Computed values

With r2SCAN+rVV10, we obtain for KBaPdTaO₆ [No. 58] an elastic shear modulus of 87 GPa and a Young's modulus of 220 GPa. Calculations on the ordered CsBa₀.₅Sr₀.₅SiTe₃ (001) surface [No. 5] with DFT-r2SCAN (remark: may be polar) yield a specific surface energy of 0.55 J/m2. With DFT-r2SCAN, we obtain for GaZr₄P₂Te₄ [No. 51] a mass density of 5.91 g/cm³, an energy above the convex hull of competing phases of 39 meV per atom, a cohesive energy (E_coh) of 4.90 eV/atom and an electronic density of states at the Fermi level N(EF) of 0.38 per eV per atom. Calculations on W₃CoB₃ [No. 63] with revTPSS yield a formation energy per atom of -0.52 eV/atom. Calculations on ScSbO4 [P2/c] with r2SCAN+rVV10 yield a formation energy per atom of -2.62 eV/atom. Calculations on SrZr₂N₃ [No. 194] with DFT-r2SCAN yield a formation energy per atom of -1.59 eV/atom. Calculations on NaTl₂SbTe₃ [No. 198] with DFT-HSE06 yield a computed smallest direct band-gap energy Eg,dir of 1.29 eV. With r2SCAN+rVV10, we obtain for Mg2SiTe4 [I-4] a V/N of 32.2 A^3/atom. With r2SCAN+rVV10, we obtain for the Cu₃SbS₃ (201) surface [No. 62] a specific surface energy of 0.56 J/m2. Calculations on the AgInGeS₄ (301) surface [No. 82] with DFT-r2SCAN yield a specific surface energy of 0.45 J/m2. With DFT-r2SCAN, we obtain for the (100) surface of CuZnPS4 [I-4] a specific surface energy of 0.34 J/m2. Calculations on GdH₉C₆O₉ [No. 4] with DFT-r2SCAN yield a bulk modulus B of 20 GPa. Calculations on monoclinic LaTaO₄ with DFT-r2SCAN yield a mass density of 7.78 g/cm³, an energy above the convex hull of competing phases of -54 meV per atom and a cohesive energy (E_coh) of 7.40 eV/atom. Calculations on Cu₂NiMn₃O₈ [No. 212] with r2SCAN+U yield a net magnetic moment μ of 0.50 μ_B/atom. Experiment gives CuNi0.5Mn1.5O4 (alloy, spinel) a saturation moment per atom of 0.45 μB (4.2 K). With r2SCAN+U, we obtain for FeGa₃O₆ [No. 11] a V/N of 10.7 A^3/atom. Calculations on Ag8Cd3MnSn4Te12SeS3 [Pm] with r2SCAN+rVV10 yield an elastic shear modulus of 13 GPa and a Young's modulus of 35 GPa. Calculations on the Ba₂Nb₄O₇ (001) surface [No. 139] with DFT-PBEsol yield a vacuum work function of 1.31 eV. With DFT-HSE06, we obtain for Ca₄Al₂Sb₂Se₃ [No. 12] a computed energy gap of 1.07 eV. With DFT-r2SCAN, we obtain for the (14-50) surface of Y6Pt7Zn [R-3] a specific surface energy of 1.10 J/m2. With DFT-r2SCAN, we obtain for LaZr₃N₅ [No. 10] a V/N of 15.2 A^3/atom. Calculations on Ni₃P [No. 62] with r2SCAN+rVV10 yield an elastic shear modulus of 72 GPa and a Young's modulus of 194 GPa. Calculations on Tb₆Mg₂₃ [No. 225] (compare: mixture) with LDA against the same mixture yield an E(compound) − E(competing-phase mixture) in DFT-LDA of 39 meV per atom. Calculations on Sr2Sc2O5 [C2/m] with derived from the study of a defect (r2SCAN, against HSE06's band edges), and from the study of self-trapping (r2SCAN, with the carrier's self-interaction removed) yield an energy change on substituting a proton for a hole of -0.99 eV. Calculations on the (10-13) surface of Sc2GaTe [P63/mmc] with DFT-r2SCAN yield a vacuum work function of 3.75 eV.